Simulation summary

Task: estimate the hybrid DFT (HSE06) result for Hf on Zn's site near the interface of amorphous HfO2 on amorphous InGaZn4O7 (0.2 Å into the amorphous HfO2 from interface 1, at a site bonded to 4 O) (remark: one site in one model; shallow levels aren't counted).
Answer: stable charge across the gap of amorphous InGaZn4O7 2 e

Q: What does r2SCAN+rVV10 give for a near-interface hydrogen interstitial in a-Al2O3/ML-MoS2 (0.4 Å into the monolayer MoS2 from interface 1, bonded to 1 O at charge +1, bonded to 1 S at charge -1, Fermi level at the VBM of monolayer MoS2, against H2 molecules) (remark: one site in one model; not checked against measurements)?
A: The formation energy (charge -1) is 3.03 eV.

Task: estimate the DD-RSH-CAM result for Ag_i in boron carbide (B4C) (space group Cm) (remark: a lower state may be missing; less sure for a partly filled d or f shell; the guest may have taken a host atom's site; this method missed its lab check).
Answer: transition level above valence band (-1/-3) 3.30 eV and transition level below conduction band (-1/-3) 0.72 eV

Task: estimate the HSE06 ΔSCF on r2SCAN geometries result for a Ga atom (with a share of the trapped electrons; neighbours O at 1.84, 1.90 and 2.02 Å; nearest metal Zn at 2.50 Å; 1.49 Å from the defect) at an O vacancy (charge 0; the missing O was bonded to 1 In, 1 Ga and 2 Zn; nearest metals Ga at 1.5 Å, Zn at 1.7 Å, Zn at 2.1 Å, In at 2.4 Å and Zn at 3.4 Å) in In-Ga-Zn oxide (amorphous, 4:2:3 metal atomic ratio) (remark: not checked against measurements; a learned potential made the glass).
Answer: core-level Ga 2p binding-energy shift (relative to its element's mean in the defect-free film) -0.52 eV